Calculations on CeRu6B3 (space group No. 174) with r²SCAN (remark: the magnetic order is undecided) yield a net spin moment of 0.06 Bohr magnetons per atom.
With r²SCAN+rVV10, we obtain for LiAcF4 (space group I41/a) a net spin moment of 0.00 Bohr magnetons per atom.